Compound & Space group & Case & Method & Remark & Energy relative to the P3m1 order with 23% unlike pairs [meV/atom] \\
\hline
Nb$_{2}$S$_{2}$SeTe & P3m1 & ordering with P3m1 symmetry, 31% of pairs unlike & optB86b-vdW & doubtful: it includes the strain energy of another functional's geometry & -13.99 \\